NaMnPuBr6 (P-31c, trigonal) / r2SCAN+U+rVV10 shifted to the HSE06 gap / lowest photon energy with direct absorption coefficient α_dir ≥ 1 μm⁻¹: 4.68 eV / calculated E_onset − E_g: 1.31 eV / lowest photon energy with direct absorption coefficient α_dir ≥ 10 μm⁻¹: 5.57 eV / direct absorption coefficient at 589 nm: 0.00 per μm / ideal PCE at 0.5 μm absorber thickness (direct transitions only): 0.3 %
ScInO2Cl2 (Pmm2, orthorhombic) / r2SCAN+rVV10 shifted to the HSE06 gap / lowest photon energy with direct absorption coefficient α_dir ≥ 1 μm⁻¹: 5.28 eV / calculated E_onset − E_g: 0.49 eV / lowest photon energy with direct absorption coefficient α_dir ≥ 10 μm⁻¹: 5.88 eV / direct absorption coefficient at 589 nm: 0.00 per μm / ideal PCE at 0.5 μm absorber thickness (direct transitions only): 0.0 %
SrMg2NiF8 (Cmmm) / r2SCAN+U shifted to the HSE06 gap / lowest photon energy with direct absorption coefficient α_dir ≥ 1 μm⁻¹: 6.98 eV / calculated E_onset − E_g: 0.48 eV / lowest photon energy with direct absorption coefficient α_dir ≥ 10 μm⁻¹: 8.32 eV / direct absorption coefficient at 589 nm: 0.00 per μm / ideal PCE at 0.5 μm absorber thickness (direct transitions only): 0.0 %
Pb2Cl3F (C2/m) / r2SCAN+rVV10 shifted to the HSE06 gap / lowest photon energy with direct absorption coefficient α_dir ≥ 1 μm⁻¹: 4.38 eV / calculated E_onset − E_g: 0.29 eV / lowest photon energy with direct absorption coefficient α_dir ≥ 10 μm⁻¹: 5.11 eV / direct absorption coefficient at 589 nm: 0.00 per μm / ideal PCE at 0.5 μm absorber thickness (direct transitions only): 0.0 %